[rev-vdW-DF2] the reaction Zr(MeCp)* → Zr(cyclo[C(CH3)CHCCHCH])* + H* on Al-terminated D023-ZrAl3(110): d(C–H) at the transition state for the bond being cleaved = 1.62 Å, magnitude of the TS imaginary frequency with the slab atoms held fixed = 1193 cm^-1, net Bader charge of the adsorbate at the transition state = -0.41 e, ZPVE correction to the forward barrier height = -0.20 eV
[rev-vdW-DF2] cyclo[CH2CH2CH2CH2CH2]* → cyclo[CH2CH2CH2CH2CH]* + H* on Al/Ru-terminated RuAl(110): d(C–H) at the transition state for the bond being cleaved = 1.61 Å, magnitude of the TS imaginary frequency with the slab atoms held fixed = 879 cm^-1, net Bader charge of the adsorbate at the transition state = -0.23 e, ZPVE correction to the forward barrier height = -0.14 eV
[rev-vdW-DF2] reaction Ru(cod)(CO)3* → Ru(cyclo[CCH2CH2CHCHCH2CH2CH])(CO)3* + H* on Ru(0001) precovered with 7.5 CO per nm², 1.59 nm² cell, cod: 1,5-cyclooctadiene: d(C–H) at the transition state for the bond being cleaved = 1.55 Å, magnitude of the TS imaginary frequency with the slab atoms held fixed = 430 cm^-1, net Bader charge of the adsorbate at the transition state = -0.80 e, ZPVE correction to the forward barrier height = -0.18 eV
[rev-vdW-DF2] dissociation of adsorbed CH3OH into adsorbed CH2OH and H on CH2CHCH2-precovered Rh(211) (2.8 CH2CHCH2 per nm²), 1.07 nm² cell: d(C–H) at the transition state for the bond being cleaved = 1.48 Å, magnitude of the TS imaginary frequency with the slab atoms held fixed = 923 cm^-1, net Bader charge of the adsorbate at the transition state = -0.02 e, ZPVE correction to the forward barrier height = -0.16 eV
[rev-vdW-DF2] reaction Mo((CH3)3CN)2(N(CH3)2)2* → Mo((CH3)3CN)2(CH3NCH2)(N(CH3)2)* + H* on Mo(110) precovered with 14.3 Si per nm², 1.75 nm² cell: d(C–H) at the transition state for the bond being cleaved = 1.54 Å, magnitude of the TS imaginary frequency with the slab atoms held fixed = 1322 cm^-1, net Bader charge of the adsorbate at the transition state = -0.91 e, ZPVE correction to the forward barrier height = -0.21 eV
[rev-vdW-DF2] Ir(Me-amd)(CO)2* → Ir(CH3NC(CH3)NCH2)(CO)2* + H* on Ir(111) with 6.2 CH3 nm⁻² preadsorbed, 1.61 nm² cell, Me-amd: N,N'-dimethylacetamidinate: d(C–H) at the transition state for the bond being cleaved = 1.99 Å, magnitude of the TS imaginary frequency with the slab atoms held fixed = 55 cm^-1, net Bader charge of the adsorbate at the transition state = -0.07 e, ZPVE correction to the forward barrier height = -0.18 eV
[rev-vdW-DF2] reaction Cu(dmap)2* → Cu(CH3N(CH3)CH2C(CH3)O)(dmap)* + H* on Al/Cu-terminated θ-CuAl2(101), dmap: 1-dimethylamino-2-propoxide (remark: the barrier may be far too high, as the path may not begin at the reactant's lowest pose; it probably has a faster way to split): d(C–H) at the transition state for the bond being cleaved = 1.82 Å, magnitude of the TS imaginary frequency with the slab atoms held fixed = 264 cm^-1, net Bader charge of the adsorbate at the transition state = -1.76 e, ZPVE correction to the forward barrier height = -0.19 eV
[rev-vdW-DF2] reaction Pt(CH3)3(Cp)* → Pt(CH2)(CH3)2(Cp)* + H* on Si-terminated PtSi(011) (axes b < a < c) precovered with 3.8 CH3 per nm², 1.58 nm² cell: d(C–H) at the transition state for the bond being cleaved = 1.41 Å, magnitude of the TS imaginary frequency with the slab atoms held fixed = 1152 cm^-1, net Bader charge of the adsorbate at the transition state = -0.23 e, ZPVE correction to the forward barrier height = -0.17 eV